First-principles data

We ran AM05+U on strontium calcium titanium oxide (SrCaTi2O6) (space group #225) (remark: doubtful: the cell and its end members may not have kept one structure) and found that its SrTiO3–CaTiO3 mixing energy (Pm-3m endmembers as reference) is 2.152 meV atom⁻¹.
When an arsenic-on-selenium substitution in a sheet of Sb2SeTe2 (biaxial ε∥ = +1.2%, doping level 1 in 7) is calculated with PBE, the lattice constant a is 4.283 angstrom, the thickness excluding van der Waals radii is 7.023 angstrom, the mean dopant–neighbour distance over the 6 closest atoms is 2.978 angstrom and the relative variation of the area per atom is 0.000 %.
When Rh3Co2Ru7 (space group P-62m) is calculated with SevenNet-0 (machine-learned potential), the volume is 13.6 Å³/atom.
When a (100) slab of lanthanum palladium antimonide (LaPd2Sb2) (space group #129) (d_slab = 9.3 Å) is calculated with r²SCAN, the mean nearest-neighbour distance is 2.731 angstrom, the film thickness (nucleus to nucleus) is 7.675 angstrom and the minimum interatomic distance is 2.581 angstrom.